DFT results

Q: What does r²SCAN give for Fe8Co3ZnO16 (P1)?
A: The mean atomic volume is 10 A^3/atom.

Task: estimate the r²SCAN result for Au2Ce3Sb3 (P63/mmc).
Answer: mean atomic volume 28 A^3/atom